Within HSE06, a substitutional F impurity at the C site (F(C)) in 3C-silicon carbide (F-43m, no. 216) (most stable geometry for each charge state) (remark: not checked against measurements) is found to have a lowest eigenvalue of the elastic dipole tensor in charge state +1, with the Fermi level at the VBM (positive for lattice expansion) of -4.7 eV, a second-largest principal value of the elastic dipole tensor P_ij at q = +1 with the Fermi level at the valence band edge (positive sign for expansion) of 6.3 eV and a largest principal value of the elastic dipole tensor in charge state +1 with the Fermi level at the VBM (positive for lattice expansion) of 16.8 eV. Within PBEsol, a substitutional N impurity at the O site next to an O monovacancy (N(O)–V(O)) in monoclinic hafnium oxide (P21/c, no. 14) (in the lowest-energy configuration along its migration path) (remark: a rival form or path lies close; not checked against measurements) is found to have a lowest eigenvalue of the elastic dipole tensor in charge state +1, with the Fermi level at the VBM (positive for lattice expansion) of -3.1 eV, a second-largest principal value of the elastic dipole tensor P_ij at q = +1 with the Fermi level at the valence band edge (positive sign for expansion) of 1.7 eV and a largest principal value of the elastic dipole tensor in charge state +1 with the Fermi level at the VBM (positive for lattice expansion) of 3.4 eV. A Sn substitutional next to C in an interstitial position (Sn(Si)–C(i)) in silicon (Si) (most stable geometry for each charge state) was studied in HSE06, where its lowest eigenvalue of the elastic dipole tensor in charge state +1, with the Fermi level at the VBM (positive for lattice expansion) equals 1.2 eV, its second-largest principal value of the elastic dipole tensor P_ij at q = +1 with the Fermi level at the valence band edge (positive sign for expansion) equals 13.7 eV and its largest principal value of the elastic dipole tensor in charge state +1 with the Fermi level at the VBM (positive for lattice expansion) equals 22.5 eV.